gas-phase ligand exchange CuCl + Si(CH3)3(N(CH3)2) → Cu(N(CH3)2) + SiCl(CH3)3
functional: collision-limit rate theory on PW6B95-D3(BJ)//ωB97X-D3(BJ)
remark: not checked against measurements; no saddle was found, and the real rate may be far lower; the pair may be trapped as a complex
log10 of an upper bound on the high-pressure-limit rate coefficient in cm³ molecule⁻¹ s⁻¹ at 100 °C: -21.4
log10 of an upper bound on the high-pressure-limit rate coefficient in cm³ molecule⁻¹ s⁻¹ at 200 °C: -18.7
log10 of an upper bound on the high-pressure-limit rate coefficient in cm³ molecule⁻¹ s⁻¹ at 300 °C: -16.9
log10 of an upper bound on the high-pressure-limit rate coefficient in cm³ molecule⁻¹ s⁻¹ at 400 °C: -15.6

CH2CC/D0_23-ZrAl3(110) (Al-terminated)
functional: RPBE//rev-vdW-DF2
remark: the same calculation in rev-vdW-DF2 missed its lab check
ΔEf [CH4(g)/H2(g) reference]: 4.77 eV

alpha-Al2O3 (R-3c), Te on O's site, net spin 1 μB at charge -1 and 0 μB at charge -2
functional: HSE06 + one-dimensional multiphonon theory
remark: one charge is never the lowest (negative U); such values missed their lab check badly, and real capture can be far faster
direct non-radiative multiphonon capture cross-section for electrons at 300 K, defect initially in charge state -1: 1.5e-18 cm²
direct non-radiative multiphonon capture cross-section for electrons at 150 K, defect initially in charge state -1: 8.3e-20 cm²
direct non-radiative multiphonon capture cross-section for electrons at 450 K, defect initially in charge state -1: 1.1e-17 cm²
nonradiative electron capture coefficient at 300 K, direct multiphonon emission, for a center initially in charge state -1: 2.9e-11 cm³/s
Ea of the electron capture cross section around 300 K, defect initially in charge state -1: 0.13 eV

a-In-Ga-O (cation ratio In:Ga = 3:1), 18 Ga atoms, defect-free, melt-quenched sample 8
functional: LAK on r2SCAN geometries
remark: such values missed their lab check; a learned potential made the glass
average absolute nuclear quadrupole coupling constant C_Q of ⁷¹Ga across all sites: 18.4 MHz
mean absolute ⁷¹Ga quadrupolar coupling constant C_Q over the 8 sites coordinated by 4 O atoms: 20.7 MHz
mean absolute ⁷¹Ga quadrupolar coupling constant C_Q over the 9 sites coordinated by 5 O atoms: 16.1 MHz

bare MgO(100), ordered monolayer of the alcohol C18H38O (R-OH → RO* + H*, R = octadecyl, H* on a surface anion), 4.55 molecules per nm², 2 per cell
functional: optB88-vdW on rev-vdW-DF2 geometries
remark: this kind of calculation missed its lab check; such changes were mostly too negative; protons moved, so the layer isn't quite the equation's product
change in work function after coating, taken as the vacuum-level step with band bending neglected: 0.01 eV

p(2×2)-O on Ir(111) at a quarter monolayer in fcc hollows, gain peak (mostly the C-H stretch of CH bonded to two C and Ru; the higher in wavenumber of 2 such) in the infrared difference spectrum (after less before, reacting groups only, field normal to the surface, 20 cm-1 line width) of the step Ru(EtCp)2 → C14H17Ru* + H* (Ru(EtCp)2 dissociates at a C-H bond of an ethyl's CH3), A_cell = 1.0 nm²
functional: r2SCAN+rVV10
remark: not checked against measurements; the product may have lower forms
IR intensity increase ΔI per cell, as one line of the same peak height: 8.2 km/mol

zinc-blende Si0.5Ge0.5 (F-43m), nearest-neighbor P_Ge–V_Ge pair, ordered alloy, total magnetic moment 0 μB for q = +1 and 1 μB for q = 0, metastable configuration for q = 0
functional: DFT-r2SCAN
remark: the same atoms are lower as another defect; such barriers missed their lab check, and real ones can be far lower
Marcus barrier for electron capture in charge state +1: 1.09 eV
Eb,p (classical, CC diagram, q = 0 before capture): 0.02 eV
Marcus barrier for hole capture in charge state 0: 0.02 eV

gaseous Si(SiCl3)Cl2, name: dichloro(trichlorosilyl)silicon
functional: binary-encounter-Bethe (BEB) theory on Hartree-Fock orbitals with an ωB97M-V threshold
remark: this method missed its lab check
total electron ionization (EI) cross-section maximum: 19.9 Å²

2H-WS2 (P63/mmc), vacancy of S next to a vacancy of W, 2H polytype, at the measured lattice, charge -2
functional: DFT-r2SCAN
remark: the ground state's spin is unsure
Q_S (Bader, single atom at r = 3.9 Å from the defect centre): -0.67 e
avg. Bader charge (2 S sites, 4.0 Å from defect center): -0.72 e
avg. Bader charge (2 W sites, 4.0 Å from defect center): 1.47 e

a-In-Ga-O (cation ratio In:Ga = 1:2), Ga atom (bonded to 4 O; 3.67 Å from the defect) at interstitial H (charge -1; as H on metal; nearest metals Ga at 1.6 Å, In at 2.5 Å, Ga at 2.7 Å, Ga at 2.8 Å and In at 3.5 Å)
functional: DFT-r2SCAN
remark: not checked against measurements; a learned potential made the glass; usually not the lowest form at this charge; includes a lasting rearrangement of the glass; without the cell's charged background, about 0.2 eV higher per unit of positive charge; with the core hole its sign may differ
initial-state contribution to the Ga 1s binding energy shift from the average over Ga atoms in the defect-free film: -0.05 eV
initial-state contribution to the Ga 1s binding energy shift, referenced to the same atom with no defect present: -0.04 eV

dissociation of adsorbed MoF6 into adsorbed MoF5 and F on CO-precovered Mo(321) (7.2 CO per nm²), lateral cell area: 1.11 nm²
functional: RPBE//rev-vdW-DF2
remark: the layer rearranges into a higher form than its reference, and a lower one may exist; an adsorbed state may be short-lived
activation barrier relative to the adsorbed reactant: 0.62 eV

homogeneous gas reaction SiHCl3 + Br → SiCl3 + HBr (abstraction by Br)
functional: CCSD(T)//ωB97X-D3(BJ)
ΔrH(298 K): 23.4 kJ mol⁻¹

baddeleyite-type HfO2, nearest-neighbor S_O–Cu_i pair, charge +2, spin 1/2, on the O site with 3 Hf at a mean 2.08 Å, about C1 symmetry, nucleus: Cu with 3 O at 1.91 to 1.95 Å, 1 S at 2.25 Å and 2 Hf at 2.60 to 2.61 Å, part of the defect and with the most spin
functional: DFT-HSE06
remark: transition-metal guests' couplings missed their lab check; the orbital term is left out, and may be large
⁶³Cu anisotropic hyperfine constant b (A∥ = a + 2b): -230 MHz

extra Ga atom at an interstitial site near the amorphous Al2O3/amorphous InGa3Zn2O8 interface, 6.7 Å into the amorphous InGa3Zn2O8 from interface 1, bonded to 5 O at charge +3, Fermi level at the VBM of amorphous InGa3Zn2O8, against α-Ga
functional: DFT-r2SCAN
remark: one site in one model; includes a wider rearrangement of the stack; the defect moves or rebonds away from this site; not converged with the cell's size; not checked against measurements
formation energy of the defect with charge q = +3: -5.77 eV

GeSe in the amorphous state, reaction Ge-Ge + H2S → Ge-SH + H-Ge of one molecule with one Ge-Ge bond, at one 2.6 Å bond selected for low transition-state energy, attacked Ge coordinated by 2 Se and 1 Ge, leaving Ge by 2 Se and 2 Ge, its other bonds at 103°, 110° and 127° to the breaking bond
functional: r2SCAN+rVV10
remark: a learned potential made the glass; other bonds change too; includes a lasting rearrangement of the glass
zero-point energy correction to the transition-state energy relative to the free gas and the empty glass: -0.02 eV
ZPE(products) − ZPE(free reactant molecule) − ZPE(empty glass): 0.05 eV

monoclinic ZrO2, nearest-neighbor Mg_Zr–V_O pair, charge +1, spin 1/2, on the O site with 3 Zr at a mean 2.09 Å, about C1 symmetry, nucleus: Mg with 6 O at 2.06 to 2.19 Å, part of the defect, 2.19 Å from the atom with the most spin
functional: DFT-HSE06
remark: this charge is never the stable one; the isotropic part lacks core polarization
isotropic HFCC of magnesium-25: 2.42 MHz
²⁵Mg axial hyperfine parameter b (A∥ = a + 2b): -0.34 MHz

gaseous (SiMe2OMe)2O, name: 1,3-dimethoxytetramethyldisiloxane
functional: G0W0@ωB97X-D3(BJ)//ωB97X-D3(BJ)
binding energy of occupied level 19 counted down from the HOMO, degenerate levels counted once: 17.0 eV
binding energy of occupied level 20 counted down from the HOMO, degenerate levels counted once: 18.2 eV

reaction Ni(CH2CHCH2)(Cp)* → Ni(cyclo[CCHCHCHCH])(CH2CHCH2)* + H* on Ni-terminated δ-Ni2Si(100) (axes b < a < c) precovered with 4.8 I per nm², lateral cell area: 1.05 nm²
functional: r2SCAN+rVV10//rev-vdW-DF2
remark: the same calculation in rev-vdW-DF2 missed its lab check on clean surfaces' barriers; the layer rearranges into a higher form than its reference, and a lower one may exist
activation barrier relative to the adsorbed reactant: 1.39 eV
transition-state energy referenced to the vapour-phase reactant: 0.40 eV

amorphous oxide with a metal composition of In:Ga:Zn = 2:2:1, O atom (of a hydroxyl; neighbours In at 2.09 Å (which has 5 O), In at 2.28 Å (6 O); H at 0.977 Å; 0.98 Å from the defect) at interstitial H (charge +1; as a hydroxyl; nearest metals In at 2.4 Å, In at 2.6 Å, Ga at 2.7 Å, In at 3.1 Å and In at 3.3 Å), 1 eV broadening, energies calibrated against the measured ZnO peak
functional: r2SCAN with a full core hole
remark: not checked against measurements; a learned potential made the glass; includes a lasting rearrangement of the glass
O K-edge σ_abs at peak 1 of 3: 0.86 Mb
σ_abs at O K-edge peak 2 of 3: 1.04 Mb
σ_abs at the 3rd of 3 O K-edge peaks: 0.48 Mb

3C-SiC (F-43m), nearest-neighbor B_Si–C_Si pair, 3C polytype, charge 0, spin 1/2, about Cs symmetry, nucleus: Si with 4 C at 1.88 to 1.92 Å, 4.32 Å from the atom with the most spin
functional: DD-PBE0 on HSE06 geometries
N↑ − N↓ in the atom's Voronoi cell: 0.010 electrons

clean Al(100) + 6.3 Cl/nm², recoil ejection of AlCl2 from the surface, single trajectory, 2.807 eV kick to the whole AlCl2 group along the outward normal (2 Al-Cl surface bonds, Al 1.81 Å below the topmost atom), 1.27 nm² cell at 0 K, fragment taken as the kicked atoms with the ligands they carried, less any lost on the way
functional: r2SCAN molecular dynamics
m_sph of the departing fragment at t = 23.28 fs: 0.00 μB
m_sph of the departing fragment at t = 50.49 fs: 0.00 μB
m_sph of the departing fragment at t = 97.24 fs: 0.00 μB
m_sph of the departing fragment at t = 186.84 fs: 0.00 μB
m_sph of the departing fragment at t = 330.98 fs: 0.00 μB

bare Ni(111), ordered monolayer of the alkyne C8H6 (R-C≡CH → RCC* + ½ H2, R = phenyl), 3.21 molecules per nm², 1 per cell
functional: optB88-vdW on rev-vdW-DF2 geometries
remark: not checked against measurements; uncertain by about 0.2 μB
adsorption-induced change in the spin magnetic moment of the ferromagnetic slab: -1.2 μB per molecule

gaseous ZnEt(OMe), name: ethyl(methoxo)zinc
functional: binary-encounter-Bethe (BEB) theory on Hartree-Fock orbitals with an ωB97M-V threshold
remark: not checked against measurements
total ionization cross section at an incident electron energy of 10 eV: 0.0623 Å²

clean Y2O3(111) surface of the bixbyite phase, reaction YCl3(PMe3)* + PMe3(g) → YCl3(PMe3)2* at a top Y atom (originally bonded to 5 O), A = 1.94 nm² per surface cell
functional: rev-vdW-DF2//r2SCAN+rVV10
remark: not checked against measurements; a state may be metastable
ΔE_uptake of the ligand: -0.51 eV